{"formula": "Zr3C2P", "sg": "#194", "xc": "PET-MAD-S 1.6 (machine-learned potential)", "single-crystal elastic constant C44 [GPa]": 150.6, "Poisson's ratio (Voigt–Reuss–Hill average)": 0.206, "polycrystalline P-wave velocity [km/s]": 7.495, "transverse elastic wave velocity in the polycrystal [km/s]": 4.563, "Debye temperature from elastic constants [K]": 610.4}
{"formula": "CuCd4", "sg": "#139", "xc": "PET-OMat-S (machine-learned potential)", "single-crystal elastic constant C44 [GPa]": 2.23, "Poisson's ratio (Voigt–Reuss–Hill average)": 0.439}
{"formula": "W2MoCr", "sg": "Fm-3m", "xc": "DFT (PBEsol)", "single-crystal elastic constant C44 [GPa]": 123.6, "Poisson's ratio (Voigt–Reuss–Hill average)": 0.296, "polycrystalline P-wave velocity [km/s]": 5.761, "transverse elastic wave velocity in the polycrystal [km/s]": 3.100, "Debye temperature from elastic constants [K]": 422.2}
{"formula": "Ga3InBAs5", "sg": "#160", "xc": "MACE-MPA-0 (machine-learned potential)", "single-crystal elastic constant C44 [GPa]": 24.52, "Poisson's ratio (Voigt–Reuss–Hill average)": 0.306, "Vickers hardness (empirical model) [GPa]": 4.333, "polycrystalline P-wave velocity [km/s]": 4.479, "transverse elastic wave velocity in the polycrystal [km/s]": 2.366, "Debye temperature from elastic constants [K]": 277.0}
{"formula": "CdZn5S4Se2", "sg": "P3m1", "xc": "MACE-MPA-0+D3(BJ) (machine-learned potential)", "single-crystal elastic constant C44 [GPa]": 19.83, "Poisson's ratio (Voigt–Reuss–Hill average)": 0.339, "polycrystalline P-wave velocity [km/s]": 4.644, "transverse elastic wave velocity in the polycrystal [km/s]": 2.292, "Debye temperature from elastic constants [K]": 276.1}
{"formula": "PdPt6Ti", "sg": "#123", "xc": "EAM (force field)", "single-crystal elastic constant C44 [GPa]": 72.29, "Poisson's ratio (Voigt–Reuss–Hill average)": 0.397, "polycrystalline P-wave velocity [km/s]": 4.254, "transverse elastic wave velocity in the polycrystal [km/s]": 1.761, "Debye temperature from elastic constants [K]": 239.5}
{"formula": "SnOsBe", "sg": "#107", "xc": "DFT (PBEsol)", "single-crystal elastic constant C44 [GPa]": 127.3, "Poisson's ratio (Voigt–Reuss–Hill average)": 0.224, "polycrystalline P-wave velocity [km/s]": 5.172, "transverse elastic wave velocity in the polycrystal [km/s]": 3.083, "Debye temperature from elastic constants [K]": 419.3}
{"formula": "AlGaPSb", "sg": "#156", "xc": "PET-OMat-S (machine-learned potential)", "single-crystal elastic constant C44 [GPa]": 23.99, "Poisson's ratio (Voigt–Reuss–Hill average)": 0.272, "Vickers hardness (empirical model) [GPa]": 4.714, "polycrystalline P-wave velocity [km/s]": 4.918, "transverse elastic wave velocity in the polycrystal [km/s]": 2.752, "Debye temperature from elastic constants [K]": 311.4}